{"compound": "non-crystalline InGaZnO₄ formed by cooling at 3 kelvin per picosecond", "system": "O atom (bonded to 2 In and 2 Zn; 2.34 Å from the defect) at interstitial H (charge -1; as H on metal; nearest metals Zn at 1.8 Å, In at 2.0 Å, In at 2.4 Å, Ga at 2.7 Å and Ga at 2.7 Å)", "method": "LAK on r2SCAN geometries", "remark": "such values missed their lab check; a learned potential made the glass; usually not the lowest form at this charge", "oxygen-17 quadrupolar coupling C_Q [MHz]": 2.30}